Calculated properties

orthorhombic Ti3GeO [No. 63]
functional: r2SCAN
absorption of a small sphere in water (400 to 700 nm): 16 μm²/μm³
absorption of a small sphere in water (700 to 1350 nm): 5.0 μm²/μm³

tetragonal Cs2TcICl5 [No. 107]
functional: r²SCAN+rVV10
distance to the next valence band of its spin: 0.00 eV

monoclinic PdSe2Cl2 [No. 12]
functional: r²SCAN+rVV10
hole mass (along b): 0.17 m_e
hole mass (at 2° from c): 0.53 m_e
hole mass (at 2° from the normal to the bc plane): 1.8 m_e

triclinic CsSb2Se4 [No. 2]
functional: r²SCAN+rVV10
volume: 31 Å³ per atom

orthorhombic ordered Ba0.5Sr0.5Si [No. 38]
functional: r2SCAN
absorption of a small sphere in water (400 to 700 nm): 12 μm²/μm³
absorption of a small sphere in water (700 to 1350 nm): 5.7 μm²/μm³

Ca3ScTe4 [Cmmm]
functional: r²SCAN+rVV10
plasma frequency: 2.64 eV
rms Fermi velocity: 4.87 ×10⁵ m/s
resistivity times mean free path: 35.0 ×10⁻¹⁶ Ω m²
lowest plasma frequency: 2.41 eV
highest plasma frequency: 2.90 eV
resistivity times mean free path along best axis: 28.7 ×10⁻¹⁶ Ω m²

triclinic C10H8CuN2O6V2 [No. 2]
functional: r²SCAN+rVV10
elastic constant (C24): 2.6 GPa
elastic constant (C25): 6.7 GPa
elastic constant (C26): -3.5 GPa
elastic constant (C34): 2.4 GPa
elastic constant (C35): 10.1 GPa
elastic constant (C36): 5.3 GPa

tetragonal WNi12Sn3 [No. 123]
functional: r2SCAN
volume: 12 Å³ per atom